Relaxed structures from a DFT study of Cl on C's site at the C core of the basal 90° Shockley partial in SiC (P63mc)

They can include metastable forms and reference structures, such as a clean host or a free molecule. Learned potentials proposed many of the starting structures, and made any amorphous part.

The defect in the dipole's cell (C447ClSi448, charge +1), relaxed in r2SCAN:
896
Lattice="19.5527 -20.1928 -1.5565 17.7566 20.1928 1.5522 0 0 12.3107" pbc="T T T"
Si 8.986 -2.378 -0.173
C 8.893 -5.494 -0.052
C 17.574 -17.965 -0.021
Si 19.364 -17.342 -0.019
C 19.451 -15.448 -0.017
Si 15.937 -14.797 -0.015
Si 21.238 -14.821 -0.019
C 15.97 -12.907 -0.013
C 21.282 -12.919 -0.017
Si 14.206 -12.279 -0.012
Si 19.511 -12.288 -0.015
Si 24.85 -12.308 -0.02
C 14.208 -10.406 -0.011
C 19.522 -10.396 -0.012
C 24.866 -10.398 -0.014
Si 12.434 -9.8 -0.013
Si 17.745 -9.767 -0.01
Si 23.084 -9.754 -0.013
Si 28.433 -9.761 -0.015
C 12.42 -7.927 -0.018
C 17.725 -7.874 -0.007
C 23.078 -7.844 -0.009
C 28.443 -7.833 -0.008
Si 8.883 -7.353 -0.028
Si 14.18 -7.291 -0.008
Si 19.494 -7.242 -0.007
Si 24.86 -7.197 -0.008
Si 30.235 -7.206 -0.017
C 14.142 -5.412 -0.005
C 19.442 -5.351 -0.004
C 24.831 -5.286 -0.002
C 30.261 -5.29 -0.022
Si 10.653 -4.896 -0.013
Si 5.403 -4.797 -0.027
Si 15.888 -4.754 -0.003
Si 21.207 -4.706 -0.006
Si 32.081 -4.69 -0.014
Si 26.62 -4.618 0.031
C 10.659 -3.06 -0.004
C 5.49 -2.92 -0.026
C 15.789 -2.862 0.005
C 21.091 -2.811 -0.008
C 32.162 -2.785 -0.021
Si 14.012 -2.263 0.006
Si 3.776 -2.225 -0.013
Si 19.275 -2.198 -0.001
Si 24.645 -2.115 0.013
Si 30.373 -2.108 -0.031
C 13.816 -0.375 0.026
C 3.945 -0.332 -0.014
C 19.063 -0.313 0.003
C 36.001 -0.304 -0.014
Si 5.781 0.256 0.037
C 26.565 -2.684 0.091
Si 12.042 0.215 0.052
Si 27.169 0.538 0.37
Si 9.462 0.294 0.968
C 8.092 -2.975 1.408
Si 25.079 0.536 1.405
C 8.947 2.07 1.425
C 20.225 -17.978 1.523
Si 22.032 -17.36 1.522
C 22.115 -15.464 1.521
C 16.803 -15.433 1.522
Si 18.581 -14.808 1.52
Si 23.913 -14.846 1.516
C 13.325 -12.884 1.527
C 18.622 -12.912 1.523
C 23.951 -12.937 1.52
Si 16.856 -12.283 1.525
Si 22.176 -12.293 1.522
C 11.55 -10.411 1.529
C 16.862 -10.399 1.527
C 22.192 -10.393 1.526
C 27.54 -10.41 1.524
Si 9.773 -9.81 1.527
Si 15.087 -9.781 1.529
Si 20.409 -9.761 1.528
Si 25.76 -9.753 1.525
C 9.768 -7.939 1.517
C 15.068 -7.897 1.53
C 20.394 -7.862 1.531
C 25.763 -7.832 1.53
Si 11.542 -7.347 1.525
Si 16.83 -7.26 1.532
Si 22.17 -7.225 1.531
Si 27.55 -7.187 1.535
C 11.53 -5.488 1.524
C 6.261 -5.441 1.514
C 16.779 -5.374 1.537
C 22.122 -5.33 1.533
C 27.558 -5.268 1.547
Si 8.021 -4.874 1.454
Si 13.261 -4.798 1.532
Si 18.534 -4.728 1.536
Si 23.895 -4.675 1.535
Si 29.385 -4.656 1.531
C 2.893 -2.862 1.531
C 13.186 -2.903 1.544
C 18.419 -2.834 1.539
C 23.778 -2.781 1.537
C 29.454 -2.76 1.531
Si 6.369 -2.252 1.491
Si 11.422 -2.328 1.518
Si 16.621 -2.219 1.548
Si 21.944 -2.174 1.536
Si 33.115 -2.174 1.522
C 6.535 -0.442 1.504
C 11.171 -0.425 1.547
C 1.331 -0.315 1.54
C 21.695 -0.292 1.534
C 33.355 -0.282 1.495
Si 3.137 0.301 1.538
Si 19.899 0.329 1.545
Si 35.154 0.336 1.516
Si 29.923 0.393 1.522
C 3.344 2.196 1.536
C 19.726 2.221 1.546
Si 5.165 2.804 1.522
Si 10.757 2.757 1.53
Si 21.47 2.866 1.542
Si 31.854 2.893 1.54
C 5.241 4.703 1.53
C 10.68 4.651 1.536
C 16.066 4.71 1.546
C 21.395 4.751 1.547
C 31.919 4.779 1.54
Si 7.048 5.306 1.513
Si 12.468 5.313 1.544
Si 17.839 5.356 1.545
Si 28.424 5.456 1.547
C 7.076 7.226 1.531
C 12.441 7.221 1.543
C 17.797 7.251 1.545
C 23.118 7.285 1.549
C 28.425 7.322 1.544
Si 10.653 7.853 1.54
Si 16.013 7.87 1.545
Si 21.341 7.89 1.546
Si 26.65 7.915 1.55
C 10.657 9.769 1.543
C 16.007 9.764 1.544
C 21.329 9.769 1.544
C 26.644 9.778 1.542
Si 14.229 10.402 1.544
Si 19.558 10.399 1.543
Si 24.867 10.385 1.542
C 14.252 12.308 1.546
C 19.573 12.29 1.542
C 24.868 12.256 1.537
Si 16.04 12.93 1.544
Si 21.347 12.904 1.539
C 16.096 14.824 1.545
C 21.389 14.786 1.538
Si 17.891 15.452 1.544
C 18.003 17.348 1.546
Si 16.252 17.994 1.545
Si 27.661 -2.093 1.607
C 16.398 -0.333 1.565
Si 14.582 0.281 1.59
C 14.379 2.172 1.558
C 30.08 2.288 1.556
C 24.909 2.388 1.553
Si 16.157 2.821 1.551
Si 26.661 2.991 1.602
C 26.663 4.848 1.574
Si 23.147 5.405 1.553
C 28.153 -0.24 1.736
Cl 8.895 -0.571 2.924
C 8.893 -5.457 3.035
Si 8.913 -2.754 3.002
Si 24.685 -2.119 3.045
C 24.411 -0.236 3.002
C 30.816 -0.25 3.012
Si 5.807 0.251 3.024
Si 32.559 0.36 3.047
Si 7.911 2.711 2.992
C 7.956 4.629 3.034
C 17.569 -17.964 3.058
Si 19.359 -17.339 3.058
C 19.448 -15.446 3.059
Si 15.947 -14.783 3.062
Si 21.235 -14.819 3.058
C 15.976 -12.898 3.065
C 21.28 -12.918 3.06
Si 14.209 -12.281 3.068
Si 19.509 -12.287 3.063
Si 24.852 -12.308 3.056
C 14.209 -10.408 3.069
C 19.521 -10.395 3.066
C 24.867 -10.398 3.063
Si 12.436 -9.803 3.068
Si 17.743 -9.769 3.068
Si 23.085 -9.754 3.065
Si 28.433 -9.759 3.065
C 12.424 -7.934 3.066
C 17.723 -7.875 3.071
C 23.078 -7.844 3.069
C 28.442 -7.832 3.074
Si 8.886 -7.343 3.051
Si 14.181 -7.292 3.069
Si 19.493 -7.242 3.071
Si 24.86 -7.198 3.069
Si 30.235 -7.206 3.075
C 14.141 -5.411 3.072
C 19.439 -5.353 3.074
C 24.834 -5.289 3.07
C 30.263 -5.29 3.082
Si 10.685 -4.904 3.064
Si 5.418 -4.793 3.059
Si 15.884 -4.75 3.076
Si 21.204 -4.708 3.072
Si 32.087 -4.697 3.071
Si 26.623 -4.62 3.075
C 10.676 -3.025 3.078
C 5.523 -2.906 3.058
C 15.777 -2.856 3.084
C 21.084 -2.815 3.073
C 32.181 -2.803 3.074
C 26.573 -2.688 3.078
Si 13.99 -2.255 3.094
Si 3.795 -2.23 3.066
Si 19.27 -2.199 3.078
Si 30.411 -2.112 3.067
C 13.695 -0.373 3.144
C 3.985 -0.337 3.089
C 19.049 -0.315 3.077
C 35.994 -0.302 3.067
Si 0.494 0.323 3.08
Si 17.253 0.31 3.092
Si 22.557 0.361 3.052
C 6.065 2.144 3.05
C 11.65 2.111 3.102
C 17.07 2.203 3.087
C 22.354 2.248 3.084
C 32.706 2.254 3.072
C 27.524 2.377 3.148
Si 13.456 2.78 3.099
Si 18.827 2.844 3.082
Si 24.07 2.931 3.103
Si 34.48 2.87 3.069
Si 29.274 2.998 3.091
C 13.373 4.676 3.086
C 18.74 4.731 3.083
C 24.029 4.803 3.102
C 29.298 4.851 3.082
Si 9.756 5.277 3.072
Si 15.158 5.335 3.086
Si 20.501 5.375 3.084
Si 25.782 5.445 3.108
Si 31.068 5.434 3.079
C 9.757 7.203 3.079
C 15.12 7.237 3.084
C 20.462 7.264 3.084
C 25.769 7.313 3.093
Si 7.977 7.864 3.071
Si 13.333 7.86 3.084
Si 18.683 7.88 3.083
Si 23.993 7.906 3.087
Si 29.31 7.915 3.083
C 13.331 9.765 3.083
C 18.673 9.767 3.082
C 23.984 9.775 3.082
Si 11.553 10.419 3.082
Si 16.899 10.401 3.082
Si 22.212 10.395 3.081
C 11.569 12.342 3.085
C 16.92 12.299 3.083
C 22.22 12.278 3.079
Si 18.701 12.922 3.081
Si 23.991 12.875 3.073
Si 13.367 12.951 3.083
C 18.756 14.812 3.082
C 13.412 14.85 3.082
Si 20.54 15.437 3.078
Si 15.221 15.467 3.083
C 15.326 17.365 3.082
Si 18.909 17.983 3.085
Si 11.819 0.213 3.183
Si 27.873 0.564 3.442
Si 29.966 0.539 4.469
C 20.223 -17.976 4.594
Si 22.027 -17.354 4.595
C 22.113 -15.46 4.594
C 16.801 -15.434 4.6
Si 18.579 -14.808 4.599
Si 23.911 -14.842 4.591
C 13.322 -12.891 4.606
C 18.621 -12.912 4.602
C 23.951 -12.934 4.594
Si 16.856 -12.283 4.605
Si 22.175 -12.291 4.598
C 11.551 -10.412 4.607
C 16.861 -10.399 4.607
C 22.191 -10.392 4.603
C 27.539 -10.409 4.6
Si 9.774 -9.813 4.602
Si 15.087 -9.779 4.608
Si 20.41 -9.76 4.605
Si 25.76 -9.751 4.603
C 9.77 -7.945 4.59
C 15.066 -7.894 4.61
C 20.395 -7.859 4.608
C 25.762 -7.829 4.608
Si 11.542 -7.348 4.605
Si 16.829 -7.259 4.61
Si 22.172 -7.222 4.608
Si 27.545 -7.178 4.613
C 6.256 -5.461 4.598
C 11.53 -5.486 4.61
C 16.778 -5.373 4.615
C 22.129 -5.325 4.61
C 27.535 -5.244 4.625
Si 8.018 -4.91 4.604
Si 13.267 -4.809 4.619
Si 18.533 -4.727 4.614
Si 23.907 -4.668 4.608
Si 29.339 -4.605 4.608
C 8.07 -3.036 4.569
C 2.897 -2.858 4.607
C 13.201 -2.923 4.632
C 18.417 -2.834 4.617
C 23.812 -2.765 4.6
C 29.336 -2.632 4.603
Si 6.385 -2.291 4.602
Si 16.62 -2.219 4.623
Si 21.955 -2.172 4.605
Si 33.125 -2.175 4.603
C 1.357 -0.314 4.625
C 16.406 -0.333 4.628
C 21.696 -0.292 4.582
C 33.355 -0.283 4.601
Si 3.177 0.303 4.636
Si 14.599 0.284 4.648
Si 19.897 0.328 4.605
Si 35.151 0.337 4.608
Si 25.119 0.387 4.601
C 8.784 2.116 4.564
C 3.363 2.193 4.62
C 14.397 2.176 4.631
C 19.72 2.221 4.62
C 24.956 2.286 4.634
C 30.137 2.39 4.619
Si 10.701 2.696 4.629
Si 5.191 2.787 4.612
Si 16.164 2.824 4.626
Si 21.463 2.866 4.619
Si 31.888 2.936 4.613
C 10.654 4.619 4.621
C 5.252 4.69 4.611
C 16.071 4.713 4.623
C 21.393 4.753 4.623
C 26.661 4.835 4.649
C 31.938 4.808 4.616
Si 7.055 5.299 4.592
Si 12.456 5.298 4.623
Si 17.841 5.358 4.623
Si 23.14 5.418 4.628
Si 28.424 5.446 4.631
C 7.079 7.222 4.606
C 12.435 7.214 4.621
C 17.799 7.252 4.622
C 23.114 7.293 4.625
C 28.425 7.316 4.624
Si 10.653 7.856 4.617
Si 16.014 7.871 4.622
Si 21.339 7.893 4.623
Si 26.651 7.913 4.628
C 10.657 9.771 4.62
C 16.007 9.765 4.621
C 21.328 9.771 4.62
C 26.644 9.776 4.619
Si 14.23 10.405 4.621
Si 19.558 10.4 4.62
Si 24.869 10.386 4.619
C 14.252 12.311 4.622
C 19.575 12.292 4.62
C 24.871 12.263 4.613
Si 16.041 12.932 4.621
Si 21.349 12.907 4.618
C 16.096 14.825 4.621
C 21.399 14.792 4.616
Si 17.891 15.454 4.62
C 18.003 17.351 4.623
Si 16.25 17.995 4.622
Si 11.441 -2.384 4.668
Si 27.381 -2.064 4.673
C 6.599 -0.377 4.664
Si 8.297 0.344 4.747
Si 26.667 2.973 4.675
C 26.893 -0.233 4.799
C 11.027 -0.551 4.888
C 9.51 -0.571 5.681
Si 8.99 -2.405 6.047
C 17.571 -17.965 6.131
Si 19.359 -17.339 6.132
C 19.449 -15.446 6.136
Si 15.937 -14.797 6.14
Si 21.235 -14.818 6.134
C 15.97 -12.907 6.142
C 21.281 -12.917 6.137
Si 14.207 -12.28 6.144
Si 19.51 -12.286 6.14
Si 24.848 -12.301 6.134
C 14.208 -10.406 6.145
C 19.521 -10.395 6.143
C 24.865 -10.394 6.14
Si 12.434 -9.801 6.148
Si 17.744 -9.767 6.145
Si 23.083 -9.752 6.142
Si 28.433 -9.759 6.141
C 12.42 -7.928 6.15
C 17.724 -7.874 6.148
C 23.077 -7.843 6.146
C 28.442 -7.832 6.147
Si 8.888 -7.37 6.134
Si 19.494 -7.241 6.148
Si 24.859 -7.197 6.147
Si 30.235 -7.206 6.138
C 8.9 -5.519 6.119
C 30.261 -5.29 6.133
Si 5.407 -4.81 6.135
Si 21.207 -4.706 6.149
Si 32.08 -4.69 6.141
C 5.498 -2.917 6.127
C 21.091 -2.81 6.146
C 32.161 -2.785 6.133
Si 30.373 -2.108 6.123
C 24.234 -0.261 6.105
C 36.004 -0.303 6.138
C 30.636 -0.217 6.075
Si 0.49 0.325 6.149
Si 22.492 0.351 6.131
Si 32.489 0.37 6.118
C 32.693 2.256 6.15
Si 7.933 2.775 6.149
Si 34.475 2.868 6.15
C 7.952 4.668 6.142
Si 7.976 7.867 6.149
Si 14.18 -7.291 6.151
C 14.141 -5.412 6.159
C 19.441 -5.351 6.151
C 24.831 -5.285 6.153
Si 10.657 -4.907 6.157
Si 15.887 -4.752 6.157
Si 26.62 -4.618 6.186
C 10.666 -3.073 6.176
C 15.786 -2.86 6.165
C 26.565 -2.684 6.246
Si 14.008 -2.258 6.176
Si 3.786 -2.236 6.153
Si 19.274 -2.198 6.153
Si 24.645 -2.115 6.168
C 13.796 -0.369 6.196
C 4.04 -0.342 6.206
C 19.06 -0.313 6.155
Si 17.248 0.311 6.17
C 6.089 2.15 6.179
C 11.693 2.117 6.162
C 17.069 2.203 6.167
C 22.345 2.247 6.154
C 27.512 2.354 6.227
Si 13.473 2.796 6.165
Si 18.828 2.842 6.162
Si 24.065 2.935 6.156
Si 29.266 2.946 6.174
C 13.382 4.687 6.162
C 18.741 4.73 6.162
C 24.027 4.805 6.16
C 29.291 4.819 6.167
Si 9.761 5.293 6.156
Si 15.163 5.34 6.161
Si 20.501 5.374 6.162
Si 25.781 5.443 6.181
Si 31.062 5.423 6.157
C 9.758 7.213 6.156
C 15.124 7.24 6.16
C 20.463 7.264 6.162
C 25.769 7.311 6.169
Si 13.335 7.861 6.159
Si 18.683 7.88 6.161
Si 23.993 7.904 6.164
Si 29.31 7.916 6.161
C 13.334 9.764 6.159
C 18.673 9.767 6.159
C 23.984 9.774 6.158
Si 11.556 10.415 6.16
Si 16.899 10.401 6.16
Si 22.21 10.391 6.158
C 11.575 12.331 6.162
C 16.92 12.299 6.16
C 22.217 12.273 6.156
Si 13.369 12.948 6.163
Si 18.701 12.922 6.158
Si 23.988 12.862 6.154
C 13.417 14.847 6.164
C 18.757 14.812 6.158
Si 20.541 15.437 6.156
Si 15.224 15.466 6.161
C 15.333 17.364 6.162
Si 18.913 17.983 6.162
Si 12.008 0.224 6.258
Si 5.886 0.252 6.267
Si 27.169 0.538 6.526
Si 9.447 0.21 7.465
Si 8.028 -4.889 7.635
C 8.069 -3.039 7.553
C 33.351 -0.282 7.647
Si 25.079 0.536 7.56
C 8.97 2.105 7.6
C 20.216 -17.977 7.672
Si 22.02 -17.352 7.673
C 22.11 -15.458 7.673
C 16.803 -15.433 7.677
Si 18.58 -14.808 7.676
Si 23.907 -14.838 7.669
C 13.326 -12.885 7.683
C 18.622 -12.912 7.679
C 23.949 -12.931 7.673
Si 16.856 -12.283 7.68
Si 22.174 -12.29 7.677
C 11.551 -10.415 7.687
C 16.862 -10.4 7.683
C 22.19 -10.391 7.681
C 27.539 -10.407 7.68
Si 9.775 -9.814 7.685
Si 15.088 -9.782 7.685
Si 20.409 -9.761 7.683
Si 25.76 -9.751 7.68
C 9.77 -7.948 7.678
C 15.069 -7.898 7.687
C 20.394 -7.861 7.686
C 25.763 -7.831 7.685
Si 11.537 -7.337 7.692
Si 16.831 -7.26 7.688
Si 22.17 -7.224 7.686
Si 27.55 -7.187 7.69
C 6.256 -5.456 7.672
C 11.52 -5.473 7.7
C 16.781 -5.374 7.693
C 22.122 -5.33 7.688
C 27.558 -5.268 7.702
Si 13.254 -4.795 7.697
Si 18.536 -4.727 7.691
Si 23.895 -4.675 7.69
Si 29.385 -4.656 7.687
C 2.886 -2.869 7.682
C 13.182 -2.902 7.712
C 18.422 -2.834 7.694
C 23.778 -2.781 7.692
C 29.454 -2.76 7.686
Si 6.368 -2.357 7.681
Si 11.417 -2.319 7.711
Si 16.625 -2.218 7.704
Si 21.944 -2.174 7.69
Si 33.113 -2.174 7.676
C 1.33 -0.315 7.688
C 16.404 -0.332 7.719
C 21.696 -0.292 7.687
Si 3.129 0.308 7.701
Si 14.59 0.285 7.747
Si 19.899 0.329 7.698
Si 35.148 0.337 7.666
Si 29.923 0.393 7.677
C 3.34 2.2 7.69
C 14.387 2.177 7.715
C 19.725 2.221 7.7
C 30.08 2.287 7.711
C 24.909 2.387 7.708
Si 5.162 2.809 7.693
Si 10.759 2.767 7.69
Si 16.16 2.824 7.707
Si 21.47 2.866 7.697
Si 31.854 2.892 7.695
C 5.24 4.707 7.686
C 10.689 4.664 7.695
C 16.069 4.713 7.702
C 21.395 4.751 7.702
C 26.663 4.847 7.729
C 31.919 4.779 7.695
Si 7.043 5.326 7.676
Si 12.472 5.32 7.701
Si 17.84 5.357 7.701
Si 23.147 5.405 7.707
Si 28.425 5.456 7.703
C 7.073 7.239 7.686
C 12.444 7.227 7.699
C 17.798 7.252 7.7
C 23.118 7.285 7.704
C 28.425 7.321 7.699
Si 10.655 7.858 7.697
Si 16.014 7.872 7.7
Si 21.341 7.889 7.701
Si 26.651 7.914 7.705
C 10.658 9.773 7.699
C 16.007 9.765 7.699
C 21.329 9.767 7.698
C 26.645 9.777 7.697
Si 14.23 10.403 7.7
Si 19.558 10.398 7.698
Si 24.867 10.381 7.698
C 14.252 12.308 7.701
C 19.573 12.289 7.697
C 24.867 12.251 7.692
Si 16.041 12.93 7.699
Si 21.347 12.901 7.696
C 16.096 14.824 7.699
C 21.391 14.785 7.693
Si 17.891 15.451 7.698
C 18.004 17.347 7.698
Si 16.253 17.995 7.698
Si 27.661 -2.093 7.762
C 11.194 -0.424 7.795
Si 26.661 2.991 7.757
C 6.74 -0.52 7.886
C 28.153 -0.24 7.892
C 8.262 -0.532 8.644
Si 8.806 -2.361 9.089
Si 7.923 2.733 9.142
C 17.568 -17.965 9.213
Si 19.358 -17.34 9.213
C 19.448 -15.447 9.215
Si 15.947 -14.784 9.218
Si 21.234 -14.819 9.214
C 15.977 -12.899 9.22
C 21.28 -12.917 9.216
Si 14.209 -12.281 9.223
Si 19.509 -12.287 9.219
Si 24.851 -12.307 9.212
C 14.209 -10.408 9.224
C 19.521 -10.395 9.222
C 24.867 -10.397 9.219
Si 12.435 -9.802 9.224
Si 17.744 -9.769 9.223
Si 23.084 -9.754 9.22
Si 28.432 -9.759 9.221
C 12.424 -7.932 9.223
C 17.724 -7.876 9.226
C 23.078 -7.844 9.224
C 28.442 -7.831 9.23
Si 8.884 -7.346 9.21
Si 14.181 -7.291 9.225
Si 19.494 -7.243 9.226
Si 24.86 -7.198 9.224
Si 30.235 -7.206 9.231
C 8.882 -5.482 9.192
C 14.143 -5.413 9.228
C 19.441 -5.353 9.229
C 24.834 -5.289 9.225
C 30.263 -5.29 9.238
Si 5.404 -4.816 9.22
Si 10.623 -4.841 9.217
Si 15.886 -4.751 9.232
Si 21.205 -4.708 9.228
Si 32.087 -4.698 9.227
Si 26.623 -4.62 9.231
C 5.49 -2.938 9.22
C 10.576 -2.945 9.228
C 15.784 -2.857 9.24
C 21.086 -2.816 9.228
C 32.181 -2.803 9.229
C 26.573 -2.688 9.234
Si 3.773 -2.245 9.222
Si 19.274 -2.2 9.233
Si 24.685 -2.119 9.201
Si 30.411 -2.113 9.222
C 3.948 -0.346 9.234
C 19.054 -0.315 9.231
C 30.816 -0.25 9.167
C 35.981 -0.302 9.214
C 24.411 -0.236 9.157
Si 0.473 0.324 9.224
Si 17.261 0.311 9.245
Si 22.556 0.361 9.206
Si 32.558 0.359 9.201
C 6.052 2.139 9.207
C 17.073 2.204 9.243
C 22.354 2.248 9.239
C 32.706 2.254 9.227
Si 18.829 2.845 9.238
Si 34.48 2.87 9.224
Si 29.274 2.997 9.246
C 7.947 4.65 9.188
C 13.378 4.682 9.242
C 18.741 4.732 9.239
C 29.298 4.85 9.237
Si 9.754 5.285 9.227
Si 15.16 5.338 9.242
Si 20.501 5.375 9.24
Si 31.069 5.433 9.235
C 9.756 7.209 9.234
C 15.122 7.239 9.239
C 20.463 7.264 9.239
C 25.769 7.312 9.248
Si 7.975 7.869 9.229
Si 13.334 7.862 9.24
Si 18.684 7.88 9.238
Si 23.993 7.904 9.243
Si 29.31 7.913 9.239
C 13.332 9.766 9.24
C 18.672 9.767 9.237
C 23.983 9.771 9.237
Si 11.553 10.42 9.238
Si 16.898 10.4 9.238
Si 22.21 10.391 9.237
C 11.569 12.342 9.24
C 16.919 12.297 9.238
C 22.217 12.272 9.234
Si 18.699 12.919 9.237
Si 23.989 12.866 9.231
Si 13.366 12.951 9.238
C 18.753 14.808 9.236
C 13.411 14.85 9.237
Si 20.535 15.429 9.234
Si 15.22 15.467 9.237
C 15.324 17.365 9.234
Si 18.904 17.98 9.237
Si 14.001 -2.252 9.251
C 13.729 -0.367 9.307
Si 5.738 0.245 9.268
C 11.669 2.12 9.257
C 27.524 2.377 9.303
Si 13.462 2.787 9.255
Si 24.07 2.93 9.258
C 24.029 4.803 9.257
Si 25.782 5.445 9.263
Si 11.868 0.223 9.363
Si 27.873 0.564 9.597
Si 8.287 0.219 10.433
Si 29.967 0.539 10.625
Si 23.91 -14.842 10.746
C 9.769 -7.944 10.749
C 11.516 -5.463 10.747
Si 8.016 -4.864 10.721
C 8.05 -2.996 10.679
C 21.696 -0.292 10.738
C 8.774 2.08 10.669
Si 7.051 5.3 10.747
C 20.222 -17.978 10.751
Si 22.025 -17.357 10.75
C 22.113 -15.461 10.75
C 16.802 -15.435 10.756
Si 18.58 -14.81 10.756
C 13.322 -12.891 10.762
C 18.622 -12.913 10.758
C 23.951 -12.934 10.751
Si 16.857 -12.283 10.76
Si 22.175 -12.292 10.755
C 11.55 -10.414 10.761
C 16.862 -10.399 10.763
C 22.191 -10.393 10.759
C 27.538 -10.411 10.757
Si 9.775 -9.811 10.759
Si 15.088 -9.78 10.762
Si 20.41 -9.76 10.761
Si 25.76 -9.752 10.758
C 15.069 -7.895 10.764
C 20.396 -7.86 10.764
C 25.762 -7.83 10.763
Si 11.535 -7.331 10.751
Si 16.831 -7.26 10.765
Si 22.173 -7.222 10.764
Si 27.545 -7.178 10.769
C 6.257 -5.458 10.753
C 16.781 -5.374 10.769
C 22.129 -5.325 10.766
C 27.535 -5.245 10.781
Si 13.261 -4.807 10.765
Si 18.536 -4.728 10.769
Si 23.907 -4.668 10.763
Si 29.339 -4.605 10.763
C 2.881 -2.866 10.76
C 13.196 -2.926 10.775
C 18.422 -2.835 10.772
C 23.813 -2.766 10.756
C 29.336 -2.632 10.758
Si 11.435 -2.378 10.784
Si 6.357 -2.288 10.758
Si 16.628 -2.22 10.777
Si 21.956 -2.172 10.761
Si 33.125 -2.175 10.759
Si 27.381 -2.064 10.829
C 6.547 -0.394 10.803
C 1.314 -0.315 10.761
C 16.425 -0.333 10.784
C 33.354 -0.283 10.757
Si 3.112 0.306 10.773
Si 14.627 0.287 10.799
Si 19.898 0.328 10.761
Si 35.15 0.336 10.763
Si 25.119 0.387 10.756
C 3.341 2.198 10.763
C 14.402 2.178 10.788
C 19.721 2.221 10.776
C 24.956 2.286 10.789
C 30.138 2.39 10.775
Si 10.677 2.687 10.759
Si 5.17 2.8 10.76
Si 16.168 2.827 10.782
Si 21.464 2.866 10.775
Si 31.888 2.935 10.769
Si 26.667 2.972 10.831
C 10.649 4.616 10.771
C 5.242 4.701 10.759
C 16.073 4.714 10.779
C 21.393 4.752 10.778
C 26.661 4.834 10.805
C 31.939 4.807 10.771
Si 12.451 5.296 10.776
Si 17.842 5.358 10.778
Si 23.14 5.418 10.784
Si 28.424 5.445 10.786
C 7.077 7.224 10.763
C 12.434 7.213 10.776
C 17.799 7.253 10.778
C 23.114 7.293 10.781
C 28.425 7.314 10.78
Si 10.651 7.855 10.774
Si 16.014 7.871 10.777
Si 21.339 7.892 10.779
Si 26.651 7.912 10.784
C 10.657 9.771 10.776
C 16.007 9.765 10.777
C 21.327 9.769 10.776
C 26.644 9.774 10.776
Si 14.23 10.404 10.777
Si 19.556 10.398 10.776
Si 24.868 10.384 10.775
C 14.251 12.31 10.777
C 19.571 12.288 10.775
C 24.868 12.256 10.769
Si 16.04 12.93 10.776
Si 21.345 12.899 10.774
C 16.094 14.824 10.776
C 21.387 14.78 10.772
Si 17.888 15.451 10.775
C 17.997 17.348 10.774
Si 16.245 17.995 10.774
C 11.058 -0.544 10.974
C 26.893 -0.233 10.954
C 9.516 -0.551 11.58
C 30.638 -0.217 12.232
Si 7.899 2.719 12.24
C 24.234 -0.261 12.261
Si 0.485 0.322 12.307
Si 17.253 0.311 12.328
Si 22.492 0.351 12.287
Si 32.491 0.37 12.275
C 11.681 2.107 12.305
C 6.05 2.156 12.302
C 17.07 2.203 12.324
C 22.345 2.247 12.31
C 32.694 2.255 12.306
Si 13.469 2.793 12.315
Si 18.828 2.842 12.319
Si 24.065 2.935 12.311
Si 29.266 2.946 12.329
Si 34.476 2.866 12.307
C 7.948 4.637 12.287
C 13.378 4.683 12.316
C 18.741 4.73 12.318
C 24.026 4.804 12.316
C 29.291 4.819 12.323
Si 9.75 5.279 12.303
Si 15.161 5.338 12.316
Si 20.501 5.374 12.318
Si 25.781 5.442 12.337
Si 31.062 5.422 12.313
C 9.756 7.205 12.311
C 15.122 7.238 12.316
C 20.463 7.264 12.318
C 25.768 7.311 12.325
Si 7.975 7.864 12.305
Si 13.333 7.859 12.314
Si 18.683 7.88 12.317
Si 23.993 7.904 12.32
Si 29.31 7.915 12.316
C 13.333 9.763 12.315
C 18.672 9.766 12.316
C 23.984 9.773 12.315
Si 11.555 10.414 12.315
Si 16.898 10.4 12.316
Si 22.211 10.392 12.314
C 11.575 12.33 12.318
C 16.918 12.298 12.316
C 22.218 12.273 12.312
Si 13.369 12.948 12.318
Si 18.698 12.92 12.314
Si 23.99 12.868 12.308
C 13.417 14.847 12.32
C 18.751 14.809 12.313
Si 20.534 15.432 12.311
Si 15.224 15.466 12.317
C 15.332 17.363 12.317
Si 18.9 17.982 12.314
C 27.512 2.354 12.382
